{"formula": "slab model of the orthorhombic Pca21 ZrO₂ (001) surface (free-standing, 6 cation layers)", "case": "polar axis c, 1×2 cell, 2 OH⁻ on the positive face and 2 H⁺ on the negative face, co-doped with 1 Al for Zr and 1 F for O per 53 Å² cell, dopants in the outermost cation layer at the negative face", "xc": "one-shot HSE06 on r2SCAN+rVV10 orbitals and geometries", "remark": "not checked against measurements; sensitive to the arrangement of H; the k-mesh can miss a band edge", "ionization potential of the positively poled surface [eV]": 7.27, "ionization potential of the negatively polarized surface [eV]": 7.38, "χ (P⁺ surface) [eV]": 2.22, "E_ea (negatively polarised face) [eV]": 2.33, "calculated energy band gap (counting any surface states) [eV]": 5.0}
{"formula": "self-supporting (101)-cut sheet of tetragonal anatase (I41/amd) TiO₂ made up of 6 layers of cations", "case": "dopants in the surface cation layer: 1 Al for Ti and 1 interstitial H in a bare 2×1 cell of 39 Å²", "xc": "r2SCAN+rVV10", "remark": "not checked against measurements; the k-mesh can miss a band edge", "ionisation potential of the dopant-side surface [eV]": 7.14, "far-side ionization potential (IP) [eV]": 7.70, "EA (surface nearest the dopants) [eV]": 4.52, "electron affinity χ on the far side of the film [eV]": 5.08, "calculated energy band gap (counting any surface states) [eV]": 2.6}
{"formula": "free-standing (100) AlN slab (bct, P42/mnm) comprising 6 cation layers", "case": "2 H₂O adsorbed per side per 33 Å², (2×1) surface unit cell, indices of the 5.3 × 5.3 × 3.1 Å bulk cell", "xc": "r2SCAN+rVV10", "remark": "not checked against measurements; sensitive to the arrangement of H; the k-mesh can miss a band edge", "average ionization potential of the two surfaces [eV]": 5.37, "χ (mean of both faces) [eV]": 2.32, "calculated energy band gap (counting any surface states) [eV]": 3.0}
{"formula": "unsupported (100) nanosheet comprising 6 cationic layers of antipolar Pbca-Hf₀.₅Zr₀.₅O₂", "case": "10.0 × 5.2 × 5.1 Å cell setting, Hf/Zr ordered in alternate layers, 1 O removed per 27 Å² of each surface and 2 Cl added per atom removed", "xc": "one-shot HSE06 on r2SCAN+rVV10 orbitals and geometries", "remark": "this method missed its lab check; the k-mesh can miss a band edge", "IP (bulk VBM, average of both sides) [eV]": 9.75}